First-principles data

Within r2SCAN meta-GGA, Y2Ag2US6 in C2/m is found to have a site moments (U) of 1.91 μB.
Within r2SCAN meta-GGA, intermetallic Ni₃Ir in Pnma is found to have a site moments (Ir) of 0.43 μB.
Within r2SCAN meta-GGA, Li2ScOsO6 in P21/c is found to have a site moments (Os) of 0.45 μB.
Within r²SCAN+rVV10, Cs3AmO2Cl4 in C2/c is found to have a site moments (Am) of 3.43 μB and a site moments (O) of -0.20 μB.